First-principles data

Compound; System; Method; Remark; ²⁹Si HFC Axx (principal value of smallest magnitude) [MHz]; Intermediate-magnitude principal value of the ²⁹Si hyperfine tensor [MHz]; ²⁹Si principal hyperfine coupling constant of largest magnitude [MHz]
diamond cubic Si; (As(Si) + Pt(Si)) complex, charge -1, spin 1, about C3v symmetry, nucleus: Si with 3 Si at 2.34 to 2.36 Å and 1 As at 2.37 Å, 3.88 Å from the atom with the most spin, mean of 3 alike; HSE06; "the ground state is unsure; sensitive to the k-mesh; rough, as it's sensitive to the k-mesh; the isotropic part lacks core polarization"; -8.92; -9.04; -12.7